DFT results

La2Ag2SiSn [P3m1], (11-20) surface, 9.3 Å film by HSE06 (remark: doubtful: it includes the strain energy of another functional's geometry) => surface energy γ 1.09 J m⁻²
Sr2Ag [C2/m], (110) surface, 12.0 Å film by r²SCAN => surface energy γ 0.57 J m⁻²
Hf4AuC2P [P-6m2], (11-20) surface, 5.0 Å film by PBEsol => surface energy γ 2.43 J m⁻²
CaMnSb<sub>2</sub> [P4/nmm], (101) facet, thickness t = 11.9 Å by r²SCAN (remark: not the ground state; doubtful: it includes the strain energy of another functional's geometry) => surface energy γ 0.74 J m⁻²
RuTa<sub>3</sub> [Fm-3m], (110) facet, thickness t = 6.8 Å by r²SCAN => surface energy γ 2.82 J m⁻²
OSc<sub>6</sub>Sn<sub>2</sub> [Fm-3m], (111) facet, thickness t = 15.3 Å by HSE06 (remark: doubtful: it includes the strain energy of another functional's geometry) => surface energy γ 1.12 J m⁻²
InRu<sub>3</sub>Sc<sub>2</sub> [Cmmm], (100) facet, thickness t = 6.6 Å by r²SCAN => surface energy γ 2.02 J m⁻²
AuAsTe4 [C2/m], (010) surface, 4.2 Å film by PET-OMat-S (machine-learned potential) => surface energy γ 0.18 J m⁻²
CuNi<sub>2</sub> [C2/c], (001) facet, thickness t = 4.0 Å by EAM (force field) => surface energy γ 1.63 J m⁻²
As<sub>2</sub>MoSc<sub>6</sub> [P-62m], (10-10) facet, thickness t = 18.8 Å by r²SCAN => surface energy γ 1.04 J m⁻²
Au<sub>4</sub>CuGa [Cmmm], (010) facet, thickness t = 16.3 Å by vdW-DF3-opt2 (remark: doubtful: it includes the strain energy of another functional's geometry) => surface energy γ 1.02 J m⁻²
NiPd<sub>2</sub>Sb<sub>6</sub> [P-31m], (10-10) facet, thickness t = 22.9 Å by WC (remark: doubtful: it includes the strain energy of another functional's geometry) => surface energy γ 0.83 J m⁻²